Computed values

Task: estimate the DFT (PBEsol) result for LaNiO$_{2}$ in P4/mmm (-2.4% biaxial (001) strain at constant perpendicular cell length).
Answer: average distance from each atom to its closest neighbor 2.054 angstrom, minimum distance from Ni to its nearest neighbors 1.896 angstrom and longest Ni bond length in the first coordination shell 1.896 angstrom